First-principles data

The reaction Si-O + HF → Si-F + H-O of one molecule with one Si-O bond in glassy SiO₂ (prior to gas exposure, at one typical 1.62 Å bond between the Si to be attacked (bound to 4 O) and the leaving O (bound to 2 Si, bond angle 128°)) was studied in r2SCAN+rVV10 (remark: a learned potential made the glass), where its Bader charge of the attacked Si equals 3.27 e and its Bader charge of the leaving O equals -1.63 e.
The reaction Si-O + HCl → Si-Cl + H-O of one molecule with one Si-O bond in methylated silica glass (SiCOH) with three Si atoms for every two methyl groups (simulation cell Si₂₇C₁₈O₄₅H₅₄) (at one typical 1.62 Å bond of the attacked SiO4 unit, leaving O shared by 2 Si with a bond angle of 139°, product-state values) was studied in r2SCAN+rVV10 (remark: the glass is a bond-switching model), where its Bader charge of the attacked Si equals 3.20 e, its Bader charge of the leaving O equals -1.46 e, its Bader charge of the molecule's Cl equals -0.76 e and its Bader charge of the transferred H equals 0.64 e.
Within r2SCAN+rVV10, the reaction Si-H + H2O → Si-OH + H2 of one molecule with one Si-H bond in hydrogenated amorphous silicon carbide (SiC:H) with 42% H (modelled as Si40C44H60) (at one 1.49 Å bond picked for a low product, with the attacked Si bonded to 1 H and 3 C, and the leaving H to 1 Si, at the transition state) (remark: the glass is a bond-switching model) is found to have a Bader charge of the attacked Si of 2.80 e, a Bader charge of the leaving H of -0.59 e, a Bader charge of the molecule's O of -1.35 e and a Bader charge of the transferred H of 0.55 e.
The reaction Si-H + H2O → Si-OH + H2 of one molecule with one Si-H bond in hydrogenated amorphous silicon carbonitride (SiCN:H) with 39% H (modelled as Si36N22C28H54) (at one 1.49 Å bond picked as typical, with the attacked Si bonded to 1 H, 1 N and 2 C, and the leaving H to 1 Si, with the molecule beside it, before it reacts) was studied in r2SCAN+rVV10 (remark: the glass is a bond-switching model), where its Bader charge of the attacked Si equals 2.80 e, its Bader charge of the leaving H equals -0.67 e, its Bader charge of the molecule's O equals -1.27 e and its Bader charge of the transferred H equals 0.63 e.
Within r2SCAN+rVV10, the reaction Si-N + HF → Si-F + H-N of one molecule with one Si-N bond in glassy Si₂N₂O (at one 1.75 Å bond picked as typical, with the attacked Si bonded to 1 O and 3 N, and the leaving N to 3 Si at angles of 87° and 134° to the bond, in the product) (remark: a learned potential made the glass; other bonds change too) is found to have a Bader charge of the attacked Si of 3.18 e, a Bader charge of the leaving N of -1.97 e, a Bader charge of the molecule's F of -0.86 e and a Bader charge of the transferred H of 0.46 e.
Within r2SCAN+rVV10, the reaction Si-O + H2O → Si-OH + H-O of one molecule with one Si-O bond in glassy MgSiO₃ (precursor state, intact molecule beside a representative 1.62 Å bond in a 122° Si–O–Si bridge, target Si bound to 4 O, departing O to 2 Si) (remark: a learned potential made the glass; other bonds change too) is found to have a Bader charge of the attacked Si of 3.22 e, a Bader charge of the leaving O of -1.64 e, a Bader charge of the molecule's O of -1.32 e and a Bader charge of the transferred H of 0.65 e.
The reaction Si-O + NH3 → Si-NH2 + H-O of one molecule with one Si-O bond in fluorosilicate glass (SiOF) with 7% F (modelled as Si36F8O68) (at one 1.62 Å bond picked as typical, with the attacked Si bonded to 4 O, and the leaving O to 2 Si at an angle of 150° to the bond, in the product) was studied in r2SCAN+rVV10 (remark: the glass is a bond-switching model), where its Bader charge of the attacked Si equals 3.24 e, its Bader charge of the leaving O equals -1.50 e, its Bader charge of the molecule's N equals -1.65 e and its Bader charge of the transferred H equals 0.66 e.
The reaction Si-H + HF → Si-F + H2 of one molecule with one Si-H bond in hydrogenated amorphous silicon nitride (SiN:H) with 20% H (modelled as Si44N62H26) (at one 1.47 Å bond picked as typical, with the attacked Si bonded to H at 1.47, N at 1.72, N at 1.75 and N at 1.85 Å, and the leaving H to 1 Si, with the molecule beside it, before it reacts) was studied in r2SCAN+rVV10 (remark: the glass is a bond-switching model; other bonds change too), where its Bader charge of the attacked Si equals 2.95 e, its Bader charge of the leaving H equals -0.63 e, its Bader charge of the molecule's F equals -0.81 e and its Bader charge of the transferred H equals 0.69 e.
The reaction Si-H + HF → Si-F + H2 of one molecule with one Si-H bond in a-SiCN:H (21 at.% H, Si₄₆N₃₂C₂₆H₂₈) (at one 1.48 Å bond picked for a low product, with the attacked Si bonded to 1 H and 3 N, and the leaving H to 1 Si, before the molecule comes) was studied in r2SCAN+rVV10 (remark: the glass is a bond-switching model), where its Bader charge of the attacked Si equals 2.99 e and its Bader charge of the leaving H equals -0.68 e.
Within r2SCAN+rVV10, the reaction Si-O + HF → Si-F + H-O of one molecule with one Si-O bond in amorphous Si4O5N2 (at one 1.61 Å bond picked as typical, with the attacked Si bonded to 2 O and 2 N, and the leaving O to 2 Si at an angle of 167° to the bond, with the molecule beside it, before it reacts) (remark: a learned potential made the glass) is found to have a Bader charge of the attacked Si of 3.19 e, a Bader charge of the leaving O of -1.66 e, a Bader charge of the molecule's F of -0.80 e and a Bader charge of the transferred H of 0.76 e.
Within r2SCAN+rVV10, the reaction Si-C + NH3 → Si-NH2 + H-C of one molecule with one Si-C bond in amorphous SiBCN with 8% H (modelled as Si28B24N54C8H10) (at one 1.93 Å bond picked for a low transition state, with the attacked Si bonded to 3 N and 1 C, and the leaving C to 2 B and 2 Si at angles of 95°, 112° and 129° to the bond, at the transition state) (remark: the glass is a bond-switching model) is found to have a Bader charge of the attacked Si of 3.09 e, a Bader charge of the leaving C of -2.45 e, a Bader charge of the molecule's N of -1.55 e and a Bader charge of the transferred H of 0.47 e.